NiCoLaGe₂ (P4/nmm), (1+1) SL / LDA (remark: doubtful: it includes the strain energy of another functional's geometry) / formation enthalpy: -0.66 eV per atom
NiCoHf (P-4m2), (2+2) SL / PET-OMat-S (machine-learned potential) / formation enthalpy: -0.42 eV per atom
Sn2Pb2SSe3 (Pm), 2 + 2 superlattice / r2SCAN (remark: doubtful: it includes the strain energy of another functional's geometry) / formation enthalpy: -0.54 eV per atom
TiHfS4 (Cmmm) / LAK (remark: doubtful: it includes the strain energy of another functional's geometry) / formation enthalpy: -1.54 eV per atom
Nb3Au (Pm-3n) / SCAN (remark: doubtful: it includes the strain energy of another functional's geometry) / formation enthalpy: -0.25 eV per atom
Zn₂HgCdS₂Se₂ (P3m1), (3+3) SL / PET-OMAD-S (machine-learned potential) / formation enthalpy: -0.55 eV per atom
CdCl2, sheet / PBE+D3(BJ) / formation enthalpy: -1.16 eV per atom
Sn₂Ge₂S₄Se₃Te (P3m1), (4+4) SL / PBE+D3(BJ) / formation enthalpy: -0.29 eV per atom
ordered In₀.₅Ga₀.₅Te, ultrathin sheet / SCAN (remark: doubtful: it includes the strain energy of another functional's geometry) / formation enthalpy: -0.36 eV per atom
NiPtGe₂ (Pmn2₁) / PET-OMat-S (machine-learned potential) / formation enthalpy: -0.36 eV per atom
MoNbS₄ (P-6m2) / PBE+D3(BJ) / formation enthalpy: -1.07 eV per atom
W₂VNbGe₄Si₄ (Pmma), (2+2) SL / PBEsol (remark: doubtful: it includes the strain energy of another functional's geometry) / formation enthalpy: -0.31 eV per atom